Formula  Space group  System  Functional  Remark  Result
Ir₃LaGe₂  P6/mmm  geometry optimized at the r²SCAN level  r²SCAN  -  ρ₀λ product along a (constant mean free path approximation) 39.0 ×10⁻¹⁶ Ω m²; c-axis ρ₀λ figure of merit in the constant-mean-free-path approximation 7.88 ×10⁻¹⁶ Ω m²; constant-mean-free-path ρλ (harmonic mean over the three principal axes) 16.8 ×10⁻¹⁶ Ω m²
PbMg₂  Pnma  structure optimized with r2SCAN, axes chosen so that c > a > b  r2SCAN + SOC  -  ρ₀λ product along a (constant mean free path approximation) 28.5 ×10⁻¹⁶ Ω m²; ρ₀λ product along b (constant mean free path approximation) 28.7 ×10⁻¹⁶ Ω m²; c-axis ρ₀λ figure of merit in the constant-mean-free-path approximation 37.2 ×10⁻¹⁶ Ω m²; constant-mean-free-path ρλ (harmonic mean over the three principal axes) 31.0 ×10⁻¹⁶ Ω m²
Zr₅CSb₃  P6₃/mcm  geometry optimized at the r²SCAN level  LAK  -  ρ₀λ product along a (constant mean free path approximation) 34.5 ×10⁻¹⁶ Ω m²; c-axis ρ₀λ figure of merit in the constant-mean-free-path approximation 18.4 ×10⁻¹⁶ Ω m²; constant-mean-free-path ρλ (harmonic mean over the three principal axes) 26.7 ×10⁻¹⁶ Ω m²
Hg₂AsF₆  C2/m  after r2SCAN structural relaxation, unit cell with a < c < b  GGA-PBEsol  without dispersion, so weakly bound layers or chains may lie too far apart  constant-mean-free-path ρλ (harmonic mean over the three principal axes) 55.3 ×10⁻¹⁶ Ω m²
Ni₄Ti₃  R3̄  geometry optimized at the r²SCAN level  r²SCAN  -  ρ₀λ product along a (constant mean free path approximation) 20.4 ×10⁻¹⁶ Ω m²; c-axis ρ₀λ figure of merit in the constant-mean-free-path approximation 13.0 ×10⁻¹⁶ Ω m²; constant-mean-free-path ρλ (harmonic mean over the three principal axes) 17.1 ×10⁻¹⁶ Ω m²
Ir₃Y  R3̄m  geometry optimized at the r²SCAN level  LAK  -  ρ₀λ product along a (constant mean free path approximation) 16.5 ×10⁻¹⁶ Ω m²; c-axis ρ₀λ figure of merit in the constant-mean-free-path approximation 13.4 ×10⁻¹⁶ Ω m²; constant-mean-free-path ρλ (harmonic mean over the three principal axes) 15.3 ×10⁻¹⁶ Ω m²
MgBaGe  P4/nmm  geometry optimized at the r²SCAN level  LAK  its Fermi surface is small, so slight doping could change this greatly  ρ₀λ product along a (constant mean free path approximation) 136 ×10⁻¹⁶ Ω m²; c-axis ρ₀λ figure of merit in the constant-mean-free-path approximation 305 ×10⁻¹⁶ Ω m²; constant-mean-free-path ρλ (harmonic mean over the three principal axes) 167 ×10⁻¹⁶ Ω m²
GaMg₂  P6̄2c  geometry optimized at the r²SCAN level  HSE  -  ρ₀λ product along a (constant mean free path approximation) 27.6 ×10⁻¹⁶ Ω m²; c-axis ρ₀λ figure of merit in the constant-mean-free-path approximation 15.9 ×10⁻¹⁶ Ω m²; constant-mean-free-path ρλ (harmonic mean over the three principal axes) 22.1 ×10⁻¹⁶ Ω m²
Ga₂PdLi  Fm3̄m  geometry optimized at the r²SCAN level  LAK  -  ρ₀λ product (constant mean free path approximation) 11.3 ×10⁻¹⁶ Ω m²
Rh₃W  P6₃/mmc  geometry optimized at the r²SCAN level  r2SCAN + SOC  -  ρ₀λ product along a (constant mean free path approximation) 11.7 ×10⁻¹⁶ Ω m²; c-axis ρ₀λ figure of merit in the constant-mean-free-path approximation 8.59 ×10⁻¹⁶ Ω m²; constant-mean-free-path ρλ (harmonic mean over the three principal axes) 10.5 ×10⁻¹⁶ Ω m²
CoVB₃  Cmcm  r2SCAN-relaxed structure, c < a < b  r²SCAN  -  ρ₀λ product along a (constant mean free path approximation) 11.3 ×10⁻¹⁶ Ω m²; ρ₀λ product along b (constant mean free path approximation) 28.9 ×10⁻¹⁶ Ω m²; c-axis ρ₀λ figure of merit in the constant-mean-free-path approximation 10.5 ×10⁻¹⁶ Ω m²; constant-mean-free-path ρλ (harmonic mean over the three principal axes) 13.7 ×10⁻¹⁶ Ω m²
Ca₅Ge₃  I4/mcm  geometry optimized at the r²SCAN level  r2SCAN + SOC  the structure isn't fully relaxed; its Fermi surface is small, so slight doping could change this greatly  ρ₀λ product along a (constant mean free path approximation) 186 ×10⁻¹⁶ Ω m²; c-axis ρ₀λ figure of merit in the constant-mean-free-path approximation 155 ×10⁻¹⁶ Ω m²; constant-mean-free-path ρλ (harmonic mean over the three principal axes) 174 ×10⁻¹⁶ Ω m²